Si-I, monovacancy (V_Si), charge +1, spin 1/2, about D2d symmetry, nucleus: Si with 4 Si at 2.35 to 2.41 Å, 2.39 Å from the atom with the most spin, mean of 4 alike / PBEsol on HSE06 geometries (remark: the ground state is unsure; may not be the lowest state of this charge; not fully relaxed; not the lowest state that a search found) / spin density integrated over the atom's Voronoi cell 0.002 electrons
4H-SiC, vacancy–titanium defect pair (V_Si–Ti_Si), 4H polytype, charge -3, spin 1/2, on the hexagonal site of Si and the quasi-cubic site of Si, about C1 symmetry, nucleus: Si with 4 C at 1.83 to 1.91 Å, 1.83 Å from the atom with the most spin, the higher in isotropic coupling's size of 2 such / HSE / spin density integrated over the atom's Voronoi cell 0.008 electrons / spin-up minus spin-down s occupation in the atom's PAW sphere -0.004 electrons / p-orbital spin population in the atom's PAW sphere -0.008 electrons / d-orbital spin population in the atom's PAW sphere 0.012 electrons
monoclinic HfO2 (P2_1/c, #14), chromium substitutional on hafnium (Cr_Hf), charge -1, spin 3/2, about C1 symmetry, nucleus: Cr with 6 O at 1.92 to 2.23 Å, part of the defect and with the most spin / PBEsol on HSE06 geometries / spin density integrated over the atom's Voronoi cell 2.810 electrons